First-principles data

Within rev-vdW-DF2, atomic O adsorbed on Ru(0001) precovered with 1.3 hfac per nm² (1.59 nm² cell, hfac: hexafluoroacetylacetonate) is found to have a shortest O-Ru distance (adsorbate O, surface Ru) of 1.99 Å.